r2SCAN+SOC run on HfZrTi2N4 [R-3m], W substituting for Hf, 1 in 4 finished: DOS near EF (about ±0.4 eV) = 0.381 states/eV per atom
DFT (r2SCAN) run on Mg2NbPd3 [P4/mmm], (110) surface, 10.3 Å film finished: surface formation energy = 1.53 J/m2
r2SCAN+D3(BJ)-ATM+SOC run on zirconium tantalum iridium silicide ZrTaIr₂Si₂ [P2₁/m], point defect Al_Si (9-fold site), 1 out of 8 finished: DOS near EF (about ±0.4 eV) = 0.468 states/eV per atom
optB88-vdW run on ordered Zr₀.₅Ti₀.₅Se₂ [P2/m] finished: DOS near EF (about ±0.4 eV) = 0.261 states/eV per atom